First-principles data

Calculations on a gain peak (mostly the antisymmetric C-H stretch of CH3 bonded to C) in the infrared difference spectrum (after less before, reacting groups only, field normal to the surface, 20 cm-1 line width) of the step O-H* + Ru(EtCp)(dmpd) → O-Ru(EtCp)* + Hdmpd (dmpd = 2,4-dimethylpentadienyl) on α-cristobalite SiO2(101) with 4.9 single silanols per nm² (1.6 nm² cell) with r²SCAN+rVV10 (remark: not checked against measurements; the product may have lower forms) yield an infrared intensity per cell of a single line as high as the gain peak of 3.3 km/mol.